Simulation summary

formula	case	method	remark	result
In-Ga-Zn oxide (amorphous, 1:1:4 metal atomic ratio)	Zn atom (bonded to 4 O and 1 H; to 5 O without the defect; 1.90 Å from the defect) at an O vacancy holding one H (charge +1; as H on metal; the missing O was bonded to 2 In and 2 Zn; nearest metals In at 1.9 Å, Zn at 2.0 Å, Zn at 2.2 Å, In at 3.0 Å and Ga at 3.0 Å)	HSE06 on r²SCAN geometries	such values missed their lab check; a learned potential made the glass	⁶⁷Zn quadrupole coupling constant (C_Q) 6.8 MHz
amorphous Ga-Zn mixed oxide with a molar Ga-to-Zn ratio of 1:5	Zn atom (neighbours O at 1.96, 1.96 and 2.05 Å; H at 1.68 Å; nearest metal Zn at 2.61 Å; 1.68 Å from the defect) at an O vacancy holding one H (charge -1; as H on metal; the missing O was bonded to 4 Zn; nearest metals Zn at 1.6 Å, Zn at 1.7 Å, Zn at 1.7 Å, Zn at 2.2 Å and Zn at 3.5 Å)	HSE06 on r²SCAN geometries	such values missed their lab check; a learned potential made the glass; metals trap two of the electrons, and in HSE06 such forms are almost never as stable as charge +1	⁶⁷Zn quadrupole coupling constant (C_Q) -22.0 MHz; electric field gradient asymmetry parameter 0.77